Computed values

Formula & Symmetry & Theory & ΔEf [eV/atom] \\
\hline
NbPd2Zn & P4/mmm, No. 123 & r2SCAN meta-GGA & -0.46 \\
Ca3V2O7 & Cmc2_1, No. 36 & r2SCAN+U & -2.99 \\
NaInO2 & R-3m, No. 166 & HSE06 hybrid DFT & -1.68 \\
ScTe7S16 & R-3m, No. 166 & HSE06+D3 & -0.08 \\